Simulation summary

## non-crystalline InGaZnO4 formed by cooling at 3 kelvin per picosecond, O atom (bonded to 1 In and 3 Zn; to 1 In and 2 Zn without the defect; 2.57 Å from the defect) at interstitial H (charge -1; as H on metal; nearest metals In at 1.8 Å, Ga at 2.7 Å, Zn at 2.9 Å, Ga at 2.9 Å and In at 2.9 Å)
HSE06 on r2SCAN geometries results
remark: such values missed their lab check; a learned potential made the glass; usually not the lowest form at this charge; includes a lasting rearrangement of the glass
C_Q(¹⁷O): -1.75 MHz